Calculated properties

[PBEsol] t-Hf0.5Zr0.5O2:Sc (P42/nmc) with 12.5% Sc on the cation sublattice and 3.12% charge-compensating V_O on the O sublattice, ε_xx = ε_yy = -2% referred to the polar phase's (001) plane, this phase's own lowest-energy orientation, one SQS realization, Hf14Zr14Sc4O62 (remark: the same calculation in r2SCAN+rVV10 missed its lab check; the polar phase is strongly distorted): energy relative to the polar Pca21 film = -6.9 meV per formula unit
[r²SCAN+rVV10] a shorted capacitor of polar (Pca21) Hf0.5Zr0.5O2 (111) between Pt(111) electrodes, 6 cation planes thick, ordered alloy, fcc Pt strained to fit the film, abrupt single-domain model, polarization counted from cubic fluorite, with Al in place of all the outermost cations and 1/2 O removed for each outermost cation at its top interface, polarized away from the top interface (remark: not checked against measurements; an electrode reconstructed): out-of-plane polarization in the film's middle as a share of the bulk's = 94 %
[transition-state theory on r²SCAN+rVV10] a single Si adatom on Rh(100) (remark: this method missed its lab check on barriers; the program warned about an electronic state; the prefactor is assumed, and may be tenfold off): rate per path of exchange with a surface atom (25 °C) = 0.00022 s⁻¹, rate per path of exchange with a surface atom (100 °C) = 0.47 s⁻¹, rate per path of exchange with a surface atom (250 °C) = 3000 s⁻¹, rate per path of exchange with a surface atom (400 °C) = 380000 s⁻¹
[rev-vdW-DF2] (101) surface of α-cristobalite SiO2 with 4.9 Q³ silanols/nm², band of the rock of CH3 bonded to Si (the highest in wavenumber of 3 such; 3 modes per cell) at the reacting site before the step O-SiMe3* + Sn(NMe2)4 → O-Sn(NMe2)3* + SiMe3(NMe2) (earlier: SiMe3(NMe2) binds at O-H and loses NMe2 as HNMe2), computational cell 1.6 nm² in area (remark: not checked against measurements): infrared intensity (per cell, field normal to the surface) = 22 km/mol
[rev-vdW-DF2//r²SCAN+rVV10] otherwise clean InAs(001)-β2(2×4), reaction C2H5* → C2H5(g) (desorption of a radical) at a surface As atom, a neighbouring As bears nothing, the dimer is a top one, 2.96 nm² cell (remark: not checked against measurements): desorption energy = 1.54 eV
[harmonic transition-state theory on RPBE//rev-vdW-DF2] reaction Ir(CH2CHCH2)* → Ir* + CH2CHCH2* on Si-terminated IrSi(011) (axes b < a < c) precovered with 15.3 Si per nm², slab area 1.57 × 10⁻¹⁴ cm² per cell (remark: the surface itself rearranges; an adsorbed state may be short-lived; the layer is metastable; no saddle was found on the path): log10 of the forward rate constant in s⁻¹ (200 °C) = 7.9, log10 of the forward rate constant in s⁻¹ (300 °C) = 8.8, log10 of the forward rate constant in s⁻¹ (400 °C) = 9.4, log10 of the backward rate constant in s⁻¹ (300 °C, per site at unit coverages) = 13.1
[PBEsol] 4H-silicon carbide, chromium on the carbon site, 4H structure, k-site C replaced by Cr, charge-neutral, spin state 2S = 2, relaxed to an off-site interstitial-plus-vacancy-type configuration (remark: from a small supercell, whose images affect the defect strongly): on-site force constant of Cr (softest direction) = 10.5 eV/Å², on-site force constant of Cr (intermediate direction) = 27.1 eV/Å², on-site force constant of Cr (stiffest direction) = 27.3 eV/Å²
[ωB97M-V//ωB97X-D3(BJ)] the gas-phase dissociation ScH(tBu)2⁻ (rearranged) → Sc(tBu)2⁻ + H (remark: not checked against measurements): dissociation energy at 0 K = 2.98 eV
[PBEsol on rescaled r²SCAN geometries] cobalt monosilicide in P213, cubic, boron interstitial, B incorporated from B2H6 with loss of H2, at its preferred site coordinated to 3 Si and 4 Co (remark: not checked against measurements): solution energy (without zero-point energy) = 2.85 eV, solution energy (with zero-point energy from r2SCAN) = 2.54 eV
[HSE06 on r²SCAN geometries] non-crystalline In–Ga–Zn oxide with [In]:[Ga]:[Zn] = 1:4:1, O atom (bonded to 1 In, 2 Ga and 1 Zn; 3.18 Å from the defect) at an O vacancy (charge 0; the missing O was bonded to 3 Ga; nearest metals Ga at 1.4 Å, Ga at 1.7 Å, Ga at 2.0 Å, Ga at 3.3 Å and Ga at 3.7 Å) (remark: such values missed their lab check; a learned potential made the glass; includes a lasting rearrangement of the glass): quadrupole coupling C_Q of ¹⁷O = -2.68 MHz
[r²SCAN on PBEsol geometries] cobalt disilicide in Fm-3m, cubic, randomly distributed Cu_Co substitutional defects, concentration 9% on the cobalt sublattice, 2.9 per 100 sites overall: density of states at the Fermi level = 0.27 states/(eV atom)
[DD-r²SCAN] monoclinic HfO2 in P21/c, vacancy of Hf next to a vacancy of O, on the O site with 3 Hf neighbours at a mean 2.08 Å, net spin 0 μB at charge 0 and 1 μB at charge -1, in a metastable form at charge 0 (remark: one charge is never the lowest (negative U)): mass-weighted displacement ΔQ between the charge states (0/-1) = 5.84 amu^½ Å, largest displacement of an atom between the charge states (0/-1) = 0.97 Å
[HISS] interstitial Ga near the a-SiO2/a-InGaZnO4 interface (model 2), 0.9 Å into the amorphous InGaZnO4 from interface 2, bonded to 5 O at charge +3, bonded to 3 O + 1 Si at charge +1, Fermi level at the VBM of amorphous InGaZnO4, against α-Ga (remark: one site in one model; not converged with the cell's size; an unsure charge correction; a hybrid's energy for a metal is a doubtful reference; not checked against measurements): formation energy (charge +3) = -9.35 eV
[r2SCAN] N vacancy decorated with 2 H atoms in the interfacial region of Al2O3 on GaN(0001), depth 4.1 Å in the GaN, Ga-polar (0001) face against Al2O3, interface 1 (remark: one site in one model; not checked against measurements): passivation reaction energy (negative if exothermic) exchanging atoms with H2 molecules (Fermi level at mid-gap of GaN) = 0.08 eV
[PBE0-D3(BJ)/SMD//B3LYP-D4] the aqueous cleavage of the Si-O bond of SiF3-OSiH3 (a cluster model of SiO2) by acetic acid, 3 further explicit waters, etchant at 1 mol/L, associative path (remark: this method missed its lab check): Gibbs energy barrier at 25 °C (largest rise from the reactants or any minimum reached first) = 57.9 kJ/mol, log10 of the Eyring rate per bond in s⁻¹ (25 °C, 1 mol/L of etchant) = 2.6
[r²SCAN with half a core hole] non-crystalline In–Ga–Zn oxide with [In]:[Ga]:[Zn] = 1:1:2, O atom (neighbours Zn at 1.91 Å (which has 4 O), Zn at 2.02 Å (4 O), Zn at 2.03 Å (4 O), In at 2.19 Å (5 O)), non-defective cell, melt-quench realization 8, spectrum broadened by 1 eV, photon energies calibrated using the experimental ZnO peak (remark: such values missed their lab check; a learned potential made the glass): onset of the O K-edge absorption (where the cross-section reaches 0.25 Mb) = 532.05 eV, centroid of the O K-edge absorption (over 528 to 548 eV) = 538.59 eV, peak energy of the O K-edge absorption (1st of 4 peaks) = 533.7 eV, peak energy of the O K-edge absorption (2nd of 4 peaks) = 538.1 eV, peak energy of the O K-edge absorption (3rd of 4 peaks) = 543.4 eV, peak energy of the O K-edge absorption (4th of 4 peaks) = 546.1 eV
[HSE06] wurtzite GaN in P63mc, As on N's site next to Fe on Ga's site, charge +2, spin 5/2, about Cs symmetry, nucleus: Ga with 4 N at 1.95 to 1.96 Å, 5.81 Å from the atom with the most spin (remark: a state with opposed spins is lower; not HSE06's ground state; the isotropic part lacks core polarization): principal ⁶⁹Ga hyperfine value (smallest in size) = -4.37 MHz, principal ⁶⁹Ga hyperfine value (middle in size) = -4.85 MHz, principal ⁶⁹Ga hyperfine value (largest in size) = -5.05 MHz
[PBE0-D3(BJ)/SMD//B3LYP-D4 with no outer waters] aqueous conversion of [Ce(C7H3NO4)(H2O)6]⁺ (capped square antiprismatic, doublet, ligand bound by 2 carboxyl O and 1 ring N) to [Ce(C7H3NO4)(H2O)5]⁺ (dodecahedral, doublet, ligand bound by 2 carboxyl O and 1 ring N), balanced by liquid water; ligand, in any protonation state: dipicolinate (remark: not checked against measurements): standard Gibbs energy change at 25 °C = -2.7 kJ/mol
[r2SCAN] a-InZnO (In:Zn = 2:1), In atom (bonded to 6 O; 2.73 Å from the defect) at interstitial H (charge -1; as a hydroxyl; nearest metals In at 2.4 Å, In at 2.7 Å, In at 2.7 Å, In at 3.3 Å and In at 3.4 Å) (remark: such values missed their lab check, which had only other elements; a learned potential made the glass; it may ionize in a larger cell; metals trap two of the electrons, and in HSE06 such forms are almost never as stable as charge +1; the sign means little, as η is near 1): quadrupole coupling C_Q of ¹¹⁵In = -174 MHz, field-gradient asymmetry η = 0.93
[r2SCAN] a-InZnO (In:Zn = 1:1), O atom (neighbours Zn at 2.01 Å (which has 4 O), Zn at 2.04 Å (4 O), In at 2.13 Å (5 O), In at 2.15 Å (5 O); 3.94 Å from the defect) at an O vacancy holding one H (charge +1; as H on metal; the missing O was bonded to 3 In; nearest metals In at 1.9 Å, In at 2.3 Å, In at 2.6 Å, Zn at 3.3 Å and Zn at 3.3 Å) (remark: not checked against measurements; a learned potential made the glass; includes a lasting rearrangement of the glass; without the cell's charged background, about 0.2 eV higher per unit of positive charge; with the core hole its sign may differ): initial-state O 1s binding-energy shift (relative to its element's mean in the defect-free film) = -0.23 eV, initial-state O 1s binding-energy shift (relative to the same atom without the defect) = 0.32 eV
[PBEsol on r²SCAN geometries] Hf atom dissolved interstitially in amorphous Ru50Zr50, largest-void insertion with ionic relaxation, mean of the per-site values (remark: not checked against measurements; a learned potential made the glass; other atoms move most in some hops): solution energy at the easiest hop's saddle (against bulk Hf) = 1.04 eV
[binary-encounter-Bethe (BEB) theory on Hartree-Fock orbitals with an ωB97M-V threshold] gaseous SiH2Br2, name: dibromosilane (remark: this method missed its lab check): peak total electron-impact ionization cross section = 11.4 Å²
[rev-vdW-DF2//r²SCAN+rVV10] fluorinated rutile GeO2(110) (5.6 terminal F/nm², 5.6 bridging F/nm²) after replacement of 0.9 O/nm² with 2 F each, reaction O(surface) + F2(g) → 2 F(surface) + 1/2 O2(g), periodic surface cell, 1.07 nm² in area (remark: not checked against measurements; a rebuilt layer, which a real surface needn't reach; sensitive to the slab's thickness): mean reaction energy (from zero up to this coverage) = -2.91 eV
[r²SCAN molecular dynamics] Si(100)-(2×1) surface with all dimers doubly occupied by Br (one per dimer atom), one impact of a neutral 5 eV Cl atom, normal incidence, aimed 0.1 Å from the highest Si atom, on a line passing 0.77 Å from an Br 2.1 Å above the top and 0.10 Å from an Si at the top, slab at 0 K, depths below the host's highest atom, negative above it (remark: one trajectory, not a mean): distance from the projectile to its nearest atom (at 78.4 fs) = 2.78 Å, distance from the projectile to its nearest atom (at 98.9 fs) = 2.60 Å, distance from the projectile to its nearest atom (at 119.8 fs) = 2.62 Å, distance from the projectile to its nearest atom (at 140.8 fs) = 2.83 Å, distance from the projectile to its nearest atom (at 182.8 fs) = 3.55 Å, distance from the projectile to its nearest atom (at 203.8 fs) = 3.96 Å